First-principles data

compound & case & method & remark & shortest bond from adsorbate Cl to surface Zr [Å] & shortest bond from adsorbate Si to surface O [Å] & d$_{min}$(H···Cl) for O-H···Cl hydrogen bonds donated by the surface [Å] & largest-magnitude change in Si-Cl bond length on adsorption (signed) [Å] & largest-magnitude change in Si-H bond length on adsorption (signed) [Å] \\
\hline
SiH$_2$Cl$_2$ adsorbed on the hydroxylated monoclinic ZrO$_2$ (001) surface (7.5 bridging OH/nm²) & coverage 0.93 × 10¹⁴ cm⁻², molecular state & r²SCAN+rVV10 & partly dissociated, with a bond stretched by over 18% & 2.73 & 1.66 & 2.46 & 0.412 & -0.009 \\